Calculated properties

- CuCd4O5 [C2/m]: r2SCAN+U formation enthalpy -1.18 eV/atom
- Y2SnSe4 [C2/m]: r2SCAN+rVV10 G 27 GPa, E 66 GPa
- CuPdO2 [P2/m]: r2SCAN+U bulk elastic modulus 172 GPa
- CaVO3F [P-62c]: DFT (r2SCAN) magnetic moment per atom 0.00 μB/atom